Computed values

Within MACE-MPA-0+D3(BJ) (machine-learned potential), ordered Cd₀.₇₅Hg₀.₂₅S [No. 156] (uniaxial strain ε = +1% along [11-20]) is found to have an E_strain of 0.232 meV/atom and an axial stress under uniaxial loading (tensile positive) of 0.294 GPa. Within PBEsol, B₂NP [No. 160] (remark: doubtful: the gap is so narrow that the bands may be crossed or inverted) is found to have a calculated minimum direct energy gap of 1.400 eV.